Calculated properties

rhombohedral ordered In0.8Al0.2As in R3m, at the lattice parameters of In4AlP5 by GGA-PBEsol -> hole effective mass (harmonic mean over directions) 0.089 m₀
monoclinic C3Ta2W in C2/m, (001)-plane biaxial strain: +1% by r2SCAN+SOC -> near-Fermi-level density of states (DOS, window half-width ≈ 0.4 eV) 0.351 states/eV per atom
rhombohedral Cu3SeTaTe3 in R3m, (10-10)-plane biaxial strain: -2.4% by GGA-PBEsol -> average volume per atom 23.6 Å³/atom
SiGeP2O in P21, +1.5% biaxial strain in the (010) plane, other dimensions held by LAK -> hole effective mass (harmonic mean over directions) 0.913 m₀